Ga–P bond scission in Ga(OH)2(H2O)-PH2, a molecular model of GaP, via acidic hydrolysis with H3O⁺ in water, 1 further explicit water, etchant at 1 mol/L, hydrolysis | r²SCAN-D4/SMD//B3LYP-D4 (remark: this method missed its lab check; the metal has fewer neighbors than in many solids, so may react far more easily than its film; the metal may hold too few waters; with so few waters the separated reactants lie too high, so the etchant seems too reactive; ωB97M-V's barriers on metals are below measured ones) | ΔG‡ at 25 °C (maximum rise in G from the reactants or any prior minimum) 51.8 kJ mol⁻¹ | per-bond log10 TST rate (rate in s⁻¹) for 1 M etchant at T = 25 °C 3.7
breaking of the P–O linkage by the HF2⁻ ion in water for phosphosilicate glass modeled as the PO(OH)2-OSi(OH)3 cluster, extra explicit waters: 3, etchant: 1 M, mechanism: associative | r²SCAN-D4/SMD//B3LYP-D4 (remark: this method missed its lab check) | ΔG‡ at 25 °C (maximum rise in G from the reactants or any prior minimum) 110.0 kJ mol⁻¹ | per-bond log10 TST rate (rate in s⁻¹) for 1 M etchant at T = 25 °C -6.5
rupture of the Ge–H bond of the Ge model cluster Ge(GeH3)2(OH)–H by HF(aq), microsolvated by 3 extra waters, 1 mol/L etchant, associative route, not the most favorable path found | ωB97M-V/C-PCM//B3LYP-D4 (remark: this method missed its lab check; ωB97M-V's barriers for Ge and SiGe are far above those from measured etch rates) | ΔG‡ at 25 °C (maximum rise in G from the reactants or any prior minimum) 136.4 kJ mol⁻¹
rupture of the Ge–H bond in GeH(GeH3)2-H (a cluster representing germanium) on reaction with OH⁻ in aqueous medium, 3 additional explicit water molecules, 1 M etchant, direct pathway without adduct formation | DLPNO-CCSD(T)/CBS//B3LYP-D4 plus ωB97M-V/SMD solvation (remark: this method missed its lab check; rough, as its top isn't a saddle; ωB97M-V's barriers for Ge and SiGe are far above those from measured etch rates) | ΔG‡ at 25 °C (maximum rise in G from the reactants or any prior minimum) 135.6 kJ mol⁻¹ | per-bond log10 TST rate (rate in s⁻¹) for 1 M etchant at T = 25 °C -11.0
the aqueous cleavage of the Si-H bond of Si(OSiH3)2(SiH3)-H (a cluster model of silicon's native oxide) by OH⁻, 3 further explicit waters, etchant at 1 mol/L, associative path | LC-ωPBE-D3(BJ)/SMD//B3LYP-D4 (remark: this method missed its lab check) | ΔG‡ at 25 °C (maximum rise in G from the reactants or any prior minimum) 43.1 kJ mol⁻¹ | per-bond log10 TST rate (rate in s⁻¹) for 1 M etchant at T = 25 °C 5.2
the aqueous cleavage of the Si-O bond of Si(OH)2F-OSiH3 (a cluster model of SiO2) by water (helped by H2PO4⁻), 3 further explicit waters, etchant at 1 mol/L, associative path | ωB97M-V/C-PCM//B3LYP-D4 (remark: this method missed its lab check) | ΔG‡ at 25 °C (maximum rise in G from the reactants or any prior minimum) 54.9 kJ mol⁻¹ | per-bond log10 TST rate (rate in s⁻¹) for 1 M etchant at T = 25 °C 3.2
the aqueous cleavage of the Si-O bond of Si(CH3)3-OSi(OH)3 (a cluster model of a silylated oxide or low-k film) by water (helped by acetic acid), 3 further explicit waters, etchant at 1 mol/L, direct path with no adduct | ωB97M-V/SMD//B3LYP-D4 (remark: this method missed its lab check) | ΔG‡ at 25 °C (maximum rise in G from the reactants or any prior minimum) 89.2 kJ mol⁻¹ | per-bond log10 TST rate (rate in s⁻¹) for 1 M etchant at T = 25 °C -2.8 | log k_2 (Eyring, per bond, k_2 in M⁻¹ s⁻¹, 25 °C, infinite dilution) -2.8
the aqueous cleavage of the Si-O bond of SiF3-OSiH3 (a cluster model of SiO2) by F⁻ with NH4⁺, 3 further explicit waters, etchant at 1 mol/L, its parts already together, associative path | PBE0-D3(BJ)/SMD//B3LYP-D4 (remark: this method missed its lab check) | ΔG‡ at 25 °C (maximum rise in G from the reactants or any prior minimum) 34.9 kJ mol⁻¹ | log10 of the pseudo-first-order Eyring rate constant per bond in s⁻¹ at 25 °C and 1 mol/L preassociated etchant 6.7